Computed values

Calculations on BaGeO₃ (001) deposited on TiO₂ (100) (P4₂/mnm) with r²SCAN+rVV10 with HSE06 band edges yield a valence band offset E_v(BaGeO₃) − E_v(TiO₂) of -1.53 eV and a conduction band offset E_c(BaGeO₃) − E_c(TiO₂) of 0.598 eV.
Calculations on a film of Tb (0001) on Cu₃Al (001) with r²SCAN+rVV10 yield an ideal work of separation of 2.96 J m-2, a minimum interfacial distance of 2.60 Å and a contact potential difference (CPD) of -1.53 eV.
With r²SCAN+rVV10, we obtain for a film of NiSi₂ (111) on CrSb (10-10) an ideal work of separation of 1.26 J m-2, a minimum interfacial distance of 2.26 Å and a contact potential difference (CPD) of -0.302 eV.
Calculations on Zn₀.₁₂₅Cd₀.₈₇₅Se/Hg₀.₀₆₂₅Cd₀.₉₃₇₅Se on a (001) Zn₀.₂₅Cd₀.₇₅Se substrate with HSE06 with spin–orbit coupling yield a conduction band offset E_c(Hg₀.₀₆₂₅Cd₀.₉₃₇₅Se) − E_c(Zn₀.₁₂₅Cd₀.₈₇₅Se) of -0.153 eV, a valence band offset E_v(Zn₀.₁₂₅Cd₀.₈₇₅Se) − E_v(Hg₀.₀₆₂₅Cd₀.₉₃₇₅Se) of -0.0568 eV, a calculated band gap E_g of Zn₀.₁₂₅Cd₀.₈₇₅Se of 1.44 eV and a calculated band gap E_g of Hg₀.₀₆₂₅Cd₀.₉₃₇₅Se of 1.23 eV.
With r²SCAN+rVV10 with HSE06 band edges, we obtain for Ba₂MgWO₆ (111) deposited on Al₄C₃ (0001) a valence band offset E_v(Ba₂MgWO₆) − E_v(Al₄C₃) of -2.35 eV and a conduction band offset E_c(Ba₂MgWO₆) − E_c(Al₄C₃) of -0.203 eV.
With r²SCAN+rVV10, we obtain for a film of GaAs (110) on Ge₂ON₂ (110) an ideal work of separation of 0.830 J m-2, a minimum interfacial distance of 1.92 Å and an interface dipole potential step ΔV of -0.0508 eV.
Calculations on a film of Y₂Ti₂O₇ (110) on Gd₂Sn₂O₇ (110) with r²SCAN+rVV10 yield an ideal work of separation of 2.96 J m-2, a minimum interfacial distance of 1.94 Å and an interface dipole potential step ΔV of -0.0981 eV.
With r²SCAN+rVV10, we obtain for a film of W₂B (101) on LiGa (110) an ideal work of separation of 3.07 J m-2, a minimum interfacial distance of 2.13 Å and a contact potential difference (CPD) of 0.396 eV.
Calculations on a film of RbAgO (110) on CaMoO₄ (001) with r²SCAN+rVV10 yield an ideal work of separation of 0.373 J m-2, a minimum interfacial distance of 2.78 Å and an interface dipole potential step ΔV of -1.04 eV.
With r²SCAN+rVV10, we obtain for a film of AlP (110) on MgSiAs₂ (100) an ideal work of separation of 1.09 J m-2, a minimum interfacial distance of 2.33 Å and an interface dipole potential step ΔV of 0.817 eV.
Calculations on OsW on amorphous SiO2 with r²SCAN with HSE06 band edges (remark: a learned potential made the glass; doubtful) yield a Schottky barrier Φ_p of 4.90 eV.
Calculations on Pm-3m VRh3(110) on Pnma Sb2S3(101), fit 2 with r²SCAN+rVV10 (remark: this method failed a lab check: work of separation) yield an ideal work of separation of 3.05 J m-2.
With HSE06 with spin–orbit coupling, we obtain for In₀.₂₅Al₀.₁₂₅Ga₀.₆₂₅N/GaN on a (0001) GaN substrate a calculated band gap E_g of In₀.₂₅Al₀.₁₂₅Ga₀.₆₂₅N of 2.45 eV.
Calculations on a film of AgGaSe₂ (101) on CdTe (110) with r²SCAN+rVV10 yield an ideal work of separation of 0.466 J m-2, a minimum interfacial distance of 2.80 Å and an interface dipole potential step ΔV of -0.0149 eV.
With r²SCAN+rVV10, we obtain for a film of Be (10-10) on cubic ZnS (110) (remark: this method failed a lab check: work of separation) an ideal work of separation of 0.926 J m-2.
With r²SCAN+rVV10 with HSE06 band edges, we obtain for Cs₂PtCl₆ (111) deposited on InSe (0001) (P6₃/mmc) a valence band offset E_v(Cs₂PtCl₆) − E_v(InSe) of -1.84 eV and a conduction band offset E_c(Cs₂PtCl₆) − E_c(InSe) of 0.196 eV.
Calculations on YZn (110) on top of HoNiSb (110) with r²SCAN+rVV10 with HSE06 band edges (remark: this method failed a lab check: a barrier's change between two metals on one substrate; 4f levels left out) yield a Schottky barrier Φ_n of 0.134 eV and a Schottky barrier Φ_p of 0.280 eV.
With r²SCAN+rVV10, we obtain for R32 Ni3Se2(01-12) on Im-3m V(110), fit 2 an ideal work of separation of 3.67 J m-2, a minimum interfacial distance of 2.37 Å and a contact potential difference (CPD) of -0.0666 eV.
With r²SCAN+rVV10, we obtain for a film of Hf₂S (10-10) on KHoS₂ (0001) a minimum interfacial distance of 3.17 Å and an interface dipole potential step ΔV of 2.09 eV.
With r²SCAN+rVV10, we obtain for a film of Zr (0001) on cubic C (110), lattice match 4 a minimum interfacial distance of 2.14 Å.
Calculations on a film of YCu₅ (0001) on YI₃ (0001) with r²SCAN+rVV10 yield a minimum interfacial distance of 2.81 Å and an interface dipole potential step ΔV of 0.812 eV.
With r²SCAN+rVV10, we obtain for a film of InSe (0001) (P6₃/mmc) on CaF₂ (111) an ideal work of separation of 0.300 J m-2, a minimum interfacial distance of 3.39 Å and an interface dipole potential step ΔV of -0.0447 eV.
With r²SCAN+rVV10, we obtain for a film of LiCoO₂ (0001) on MoSe₂ (0001) an ideal work of separation of 0.448 J m-2, a minimum interfacial distance of 2.64 Å and an interface dipole potential step ΔV of -1.73 eV.
Calculations on a film of SiGe (110) on NaInS₂ (10-14) with r²SCAN+rVV10 yield an ideal work of separation of 0.807 J m-2, a minimum interfacial distance of 2.24 Å and an interface dipole potential step ΔV of 1.92 eV.
Calculations on a film of GeSe (100) on SnO₂ (101), lattice match 2 with r²SCAN+rVV10 yield an ideal work of separation of 0.784 J m-2, a minimum interfacial distance of 1.91 Å and an interface dipole potential step ΔV of -0.888 eV.
Calculations on a film of LaBr₃ (10-10) on GaAs (111)B with r²SCAN+rVV10 yield an ideal work of separation of 0.0698 J m-2, a minimum interfacial distance of 2.63 Å and an interface dipole potential step ΔV of -0.270 eV.
Calculations on a film of Al (111) on YPt₃ (111), lattice match 2 with r²SCAN+rVV10 yield an ideal work of separation of 4.03 J m-2, a minimum interfacial distance of 2.52 Å and a contact potential difference (CPD) of -0.230 eV.
With DFT (r2SCAN), we obtain for ScRbO₂ [P6₃/mmc, No. 194] a D_calc of 4.61 g/cc, an energy relative to the most stable decomposition products of -27 meV atom⁻¹ and an energy of cohesion of 5.55 eV per atom.
With r²SCAN+rVV10, we obtain for C2/m NbSb2(20-1) on P-3m1 SrMg2N2(10-11) (remark: this method failed a lab check: work of separation) an ideal work of separation of 0.902 J m-2.
With r²SCAN+rVV10, we obtain for Ni(111) on Al-ended LiAlO2(101) (γ-LiAlO2 structure) an interfacial separation of 1.62 Å.
Calculations on ZnBaAsF [P4/nmm, No. 129] with DFT (r2SCAN) yield an electronic dielectric permittivity ε_el (r2SCAN meta-GGA) of 6.95.
Calculations on a film of Bi (0001) on MgO (001) with r²SCAN+rVV10 (remark: this method failed a lab check: a work of adhesion's change between two substrates) yield an ideal work of separation of 0.330 J m-2, an interfacial work of adhesion (bounded above by 2γ of the metal) of 0.329 J m-2 and a wetting angle of 86.8 degrees. Measurements on Bi on MgO find a work of adhesion of 0.088 J/m² (single crystal, (100) face, 873 K, liquid metal, from contact angle).